Calculated properties

| compound | symmetry | theory | result |
|---|---|---|---|
| Ag3PO4 | Pmn21 | r2SCAN meta-GGA | gap slope with pressure 26.4 meV/GPa; theoretical gap slope with log volume -1.70 eV; theoretical least direct gap slope with log volume -0.92 eV; hydrostatic bulk modulus 64.5 GPa |
| SrCuScTeSe2 | Cmcm | r2SCAN+rVV10 | gap slope with pressure -2.5 meV/GPa; theoretical gap slope with log volume 0.12 eV; theoretical least direct gap slope with log volume -0.37 eV; hydrostatic bulk modulus 47.2 GPa |
| CuMgScSe3 | Cmcm | r2SCAN meta-GGA | gap slope with pressure -6.7 meV/GPa; theoretical gap slope with log volume 0.40 eV; theoretical least direct gap slope with log volume 0.00 eV; hydrostatic bulk modulus 60.2 GPa |
| 2H-TaS2 | - | r2SCAN+rVV10 | gap slope with pressure -16.9 meV/GPa; theoretical gap slope with log volume 0.62 eV; theoretical least direct gap slope with log volume 0.23 eV; log moment slope with log volume 0.68; hydrostatic bulk modulus 36.5 GPa |
| Rb2Mo3O10 | C2/c | r2SCAN meta-GGA | gap slope with pressure -16.5 meV/GPa; theoretical gap slope with log volume 0.37 eV; theoretical least direct gap slope with log volume 0.44 eV; hydrostatic bulk modulus 22.2 GPa |
| CrOBr | Pmmn | r2SCAN+U+rVV10 | gap slope with pressure -20.4 meV/GPa; theoretical gap slope with log volume 0.69 eV; theoretical least direct gap slope with log volume 0.06 eV; log moment slope with log volume 0.06; hydrostatic bulk modulus 33.7 GPa |
| FeOF | P4_2/m | r2SCAN+U | gap slope with pressure 3.9 meV/GPa; theoretical gap slope with log volume -0.57 eV; theoretical least direct gap slope with log volume -0.04 eV; log moment slope with log volume 0.10; hydrostatic bulk modulus 144 GPa |
| FeN2F2 | C2/m | r2SCAN+rVV10 | gap slope with pressure -5.2 meV/GPa; theoretical gap slope with log volume 0.08 eV; theoretical least direct gap slope with log volume 0.04 eV; log moment slope with log volume 0.00; hydrostatic bulk modulus 16.3 GPa |